Simulation summary

WC (tungsten monocarbide) [#187], vacancy-mediated Au diffusion, C-site substitutional–vacancy pair, vacancy also on the C site
functional: optB86b-vdW on r2SCAN geometries
remark: the same calculation in r2SCAN missed its lab check; an upper bound
activation energy for diffusion with a frozen-in vacancy concentration: 3.03 eV

O vacancy with added H and OH near the interface of GeO2 on Ge(001), within non-crystalline GeO2, 0.4 Å from interface no. 1
functional: DFT (r2SCAN)
remark: one site in one model; this method missed its lab check
equilibrium O-H bond length, charge state 0: 0.972 Å
harmonic O-H stretching-mode wavenumber (q = 0): 3598 cm-1
O-H stretch wavenumber with anharmonic correction, charge 0: 3368 cm-1
harmonic O-D bond-stretching wavenumber, charge state q = 0: 2619 cm-1
anharmonic fundamental O–²H stretch wavenumber, charge state 0: 2498 cm-1

GaAs (F-43m) with Ti on 3.12% of the Ga sites (6.9×10²⁰ cm⁻³), periodic array of neutral dopants, at the undoped r2SCAN lattice, site symmetry -42m, no spin-orbit coupling
functional: DFT (r2SCAN)
remark: not checked against measurements; another form is close in energy, and other methods may prefer it
change in VBM energy due to doping, with the host atom cores as reference: -0.102 eV
unfolded spectral weight of the valence band maximum: 92 %
projection of the VBM state onto Ti: 4.6 %
VBM spin splitting (minority − majority): 0.018 eV
doping-induced conduction band edge shift (aligned at the host cores): 0.057 eV
spectral weight PKm(k) of the conduction band edge state: 91 %

reconstructed a-HfO2 surface with F, recoil ejection of O from the surface, oxygen at a depth of 2.49 Å from the slab's highest atom, attached through 2 O–Hf bonds, recoiling perpendicularly outward, 0 K, 1.19 nm² cell
functional: DFT (r2SCAN)
remark: not checked against measurements; a learned potential made the glass
unrelaxed binding energy of O (cost of removal as a neutral atom, all atoms fixed): 10.15 eV

wet-etch step in which H3PO4 in water breaks the Hf-O bond of the HfO2 cluster model Hf(OH)2F-OHf(OH)3, 3 additional explicit waters, etchant concentration 1 mol/L, via initial coordination of the entering group to the metal
functional: PBE0-D3(BJ)/SMD//B3LYP-D4
remark: this method missed its lab check; the metal has fewer neighbors than in many solids, so may react far more easily than its film; the metal may hold too few waters; ωB97M-V's barriers on metals are below measured ones; forms with a further bridge, which can be much lower, were left out
Gibbs free energy of activation ΔG‡ at 25 °C for the greatest climb from the reactants or any previously reached minimum: 43.8 kJ mol⁻¹
log10 of the Eyring rate constant per bond (s⁻¹) at 25 °C and 1 M etchant: 5.1

Si(111)(2×2) + 15.6 Br/nm², adsorbed on the bare adatom–rest-atom surface, reaction HBr(g) → Br(surface) + 1/2 H2(g), periodic surface cell, 1.53 nm² in area
functional: RPBE//r2SCAN+rVV10
remark: r2SCAN+rVV10 missed its lab check on metals; a rebuilt layer, which a real surface needn't reach
cumulative average reaction energy up to this coverage, starting from zero: -0.61 eV

substrate-free film of 6 cation layers cut parallel to (10-10) from a wurtzite-type ZnO crystal (P63mc), dopants in the surface cation layer: 1 Ca for Zn in a bare 2×1 cell of 34 Å²
functional: one-shot HSE06 on r2SCAN+rVV10 orbitals and geometries
remark: not checked against measurements; the k-mesh can miss a band edge
ionization energy of the surface near the dopants: 4.97 eV
IE (face away from the dopants): 7.01 eV
EA (surface nearest the dopants): 2.48 eV
electron affinity of the far surface: 4.52 eV
calculated band gap (counting any surface states): 2.49 eV

amorphous Ga-Zn mixed oxide with a molar Ga-to-Zn ratio of 1:1, H atom (neighbours Ga at 1.62 Å (which has 3 O), Ga at 2.10 Å (4 O); nearest O at 2.53 and 2.68 Å) at an O vacancy holding one H (charge +1; as H on metal; the missing O was bonded to 2 Ga and 2 Zn; nearest metals Ga at 1.8 Å, Ga at 2.1 Å, Zn at 2.4 Å, Zn at 2.4 Å and Zn at 3.5 Å)
functional: LAK on r2SCAN geometries
remark: such values missed their lab check, which had only other elements; a learned potential made the glass
²H NMR quadrupolar coupling parameter C_Q: 0.077 MHz
EFG tensor asymmetry: 0.04

tetragonal P42/nmc Hf0.25Zr0.75O2 with Sr substituting 3.12% of the cation sites and charge-compensating vacancies on 1.56% of the O sites, σ = 0, single SQS configuration, Zr24Hf7SrO63
functional: r2SCAN+rVV10
Sr effective coordination number: 7.3
average first-shell bond length of Sr: 2.493 Å
average first-shell bond length of Zr: 2.153 Å

C interstitial near the nitrided SiO2/4H-SiC interface on the polar (0001) and (000-1) faces, 5.4 Å into the 4H-SiC from interface 2, the C face, (000-1), of 4H-SiC against nitrided SiO2, bonded to 1 C + 2 Si at charge +2, bonded to 4 Si at charge -2
functional: hybrid DFT (HSE06)
remark: one site in one model; the defect moves or rebonds away from this site; its depth differs with its charge; this method missed its lab check
(-1/-2) charge transition level above the VBM of 4H-SiC: 2.97 eV
EC − E(-1/-2) for 4H-SiC: 0.16 eV
(-1/-2) charge transition level above the VBM of amorphous SiO2: 5.31 eV
energy from the -1/-2 transition level up to the amorphous SiO2 CBM: 2.17 eV

4H-carborundum, B-Mg pair (B_Si–Mg_Si), 4H polytype, charge 0, spin 3/2, on the quasi-cubic site of Si and the quasi-cubic site of Si, about C1 symmetry, nucleus: B with 4 C at 1.67 to 1.77 Å, part of the defect, 1.67 Å from the atom with the most spin
functional: PBEsol on HSE06 geometries
remark: the ground state is unsure; the sign means little, as η is near 1
e²qQ/h for ¹¹B: 0.42 MHz

SiCH3 adsorbed on Si-terminated MnP-type RhSi(011) (axes b < a < c) precovered with 13.9 F per nm², 1.58 nm² cell
functional: RPBE//rev-vdW-DF2
remark: the same calculation in rev-vdW-DF2 missed its lab check on clean surfaces; the surface itself rearranges; the layer rearranges into a lower form than its reference; an adsorbed state may be short-lived; the search may have missed a lower arrangement of the layer; may include a further rebuilding of the surface; the layer is metastable
formation energy referenced to gas-phase CH4, SiH4 and H2: 1.49 eV
adsorption energy relative to that on the clean surface (positive = destabilized): 1.58 eV

alpha-Al2O3 [R-3c], Hf on Al's site next to Zn on Al's site, charge +1, spin 1/2, about C1 symmetry, nucleus: O with 3 Al at 1.88 to 1.99 Å and 1 Zn at 1.95 Å, with the most spin
functional: r2SCAN on HSE06 geometries
remark: HSE06, which gave the structure, may spread the hole too far; in a test radical the isotropic part was over 25% off the all-electron value
a_iso(¹⁷O): -42.4 MHz
uniaxial hyperfine constant b of the oxygen-17 nucleus (A∥ = a + 2b): -49.3 MHz

silicon-rich hydrogenated amorphous silicon nitride (SiN:H) with 13% H (modelled as Si52N56H16), one H2 molecule, at one cell's bottleneck, in a ring of 6 Si and 4 N atoms, centred 1.81 Å from the nearest atom of the undisturbed glass, closest contact H to N 1.81 Å
functional: r2SCAN+rVV10
remark: the glass is a bond-switching model
length of the jump through the saddle point: 6.3 Å
largest shift in position of a glass atom from before to after the hop: 0.2 Å
barrier height of that single hop above the higher of its two minima, at coarser numerical settings: 0.64 eV
activation energy for that single hop out of the deeper well (coarser computational settings): 0.84 eV

pristine Ir(111), O atom (bonded to C and Ti, and to Ir of the surface; one of 3 alike) of intact adsorbed Ti(OMe)4, θ = 0.98 nm⁻²
functional: PBEsol ΔSCF on r2SCAN+rVV10 geometries
remark: its lab check passed, but had no case like this
O 1s binding energy (referenced to the Fermi level, calibrated to one measured line): 531.08 eV

Cl-covered Si0.5Ge0.5(100) surface (2×1, 1 Cl on each dimer atom), etch step (*Si)2SiCl2 + H(g) → (*Si)SiHCl2 + *Si• (H• breaking the Si-Si back bond; once the site has reacted with 1 Cl2), at a site with one Si that starts bonded to Cl at 2.04, Cl at 2.06, Si at 2.33 and Si at 2.33 Å, whose 2.33 Å bond breaks, 1.22 nm² cell
functional: r2SCAN+rVV10
remark: includes the strain of a crowded layer; one random arrangement of the alloy
vibrational zero-point correction to the product energy with respect to the infinitely separated reactants: 0.21 eV

ZrO2(-111) (monoclinic phase, bare surface), etch step *ZrBr + HBr(g) → *ZrBr-Br + H (on 1 O), where Br is shared with Zr (HBr splitting its H-Br bond; once the site has reacted with 1 HBr), periodic surface cell, 1.33 nm² in area
functional: ωB97M-V//r2SCAN+rVV10
remark: not checked against measurements; a barrierless path may exist; a higher saddle may lie on the way; other bonds change too; the product isn't quite the equation's; the saddle covers only a later part of the step; the saddle covers only part of the step
reverse activation energy: 0.78 eV

W(110) loaded with 7.1 Cl per nm², starting from the bare surface, one impact of a neutral 25 eV Ar atom, normal-incidence trajectory, lateral offset 1.48 Å from Cl (1.9 Å above top) and 0.57 Å from W (at top), T = 0 K, depths from the top host atom (positive into the slab)
functional: r2SCAN molecular dynamics
remark: one trajectory, not a mean
distance between the projectile and the closest atom at time 44 fs: 1.87 Å
distance between the projectile and the closest atom at time 70.7 fs: 2.24 Å
distance between the projectile and the closest atom at time 95.7 fs: 3.14 Å
distance between the projectile and the closest atom at time 119.5 fs: 3.50 Å
distance between the projectile and the closest atom at time 143.2 fs: 4.11 Å

α-cristobalite SiO2(101) with a single-silanol density of 4.9 nm⁻², band of the Si-O stretch of OH bonded to Si (mixed with the bend of OH bonded to Si; motion of the slab's own bonds; the lower in wavenumber of 2 such; 2 modes per cell) at the reacting site after the step O-H* + HfCp2Me2 → O-Hf(C5H5)2Me* + CH4, computational cell 1.6 nm² in area
functional: DFT-PBEsol
remark: not checked against measurements; the product may have lower forms
IR intensity per cell with the field normal to the surface: 39 km/mol

Ru(0001), with a quarter layer of O in hcp hollows (2×2), band of the antisymmetric deformation of CH3 bonded to Ru (mixed with the antisymmetric deformation of CH3 bonded to In; 2 modes per cell) at the reacting site after the step InMe3 → InMe2* + Me*, 1.0 nm² cell
functional: rev-vdW-DF2
remark: such values missed their lab check in r2SCAN+rVV10; the product may have lower forms
intensity-weighted harmonic frequency ΣI_iω_i/ΣI_i: 1381 cm-1

In(CH3O)2Cl···CH3OH precursor complex on the gas-phase protolysis pathway to In(CH3O)3 + HCl, singlet state
functional: ωB97X-D3(BJ)
r_H–Cl (bond formed during the reaction): 4.22 Å
Mayer bond order of the new H–Cl bond made by the reaction: 0.00

γ-InSe (R3m) with Br on 3.12% of the Se sites (5.3×10²⁰ cm⁻³), bulk layered crystal, periodic array of neutral dopants, site beside 3 In (in its layer's upper half, along z), at the undoped r2SCAN+rVV10 lattice, site symmetry 3m, no spin-orbit coupling
functional: r2SCAN on r2SCAN+rVV10 geometries
remark: the same calculation in HSE06 missed its lab check; another form is close in energy, and other methods may prefer it; the sampled k-points may miss some valleys
shift of the absorption edge to higher energy in the dopant-free host with the same number of extra electrons in jellium: 0.875 eV
conductivity effective mass of the undoped host with an equal electron concentration in jellium: 0.344 m_0
unscreened plasma energy ħω_p of the undoped host at the same electron density in jellium: 1.46 eV

the reaction SiI* → I* + Si* on Si/Ti-terminated C54-TiSi2(131) (axes a < b < c)
functional: RPBE//rev-vdW-DF2
remark: not checked against measurements
energy change of the surface reaction, each species adsorbed on its own: -0.53 eV

amorphous In-Zn mixed oxide with a molar In-to-Zn ratio of 2:1, O atom (neighbours Zn at 1.95 Å (which has 4 O), Zn at 1.99 Å (4 O), In at 2.14 Å (5 O), In at 2.52 Å (6 O); 3.9 Å from the defect) at an O vacancy (charge +2; the missing O was bonded to 4 In; nearest metals In at 2.3 Å, In at 2.4 Å, In at 2.5 Å, In at 2.8 Å and Zn at 3.4 Å), 1 eV broadening, energies calibrated against the measured ZnO peak
functional: LAK with a full core hole on r2SCAN geometries
remark: not checked against measurements; a learned potential made the glass
X-ray absorption cross-section σ at O K-edge peak 1 of 4: 0.97 Mb
maximum cross-section σ_max of O K-edge absorption peak 2 of 4: 0.68 Mb
O K-edge XANES peak cross-section (peak 3 of 4): 0.68 Mb
cross section at the 4th of 4 maxima in the O K-edge XANES: 0.42 Mb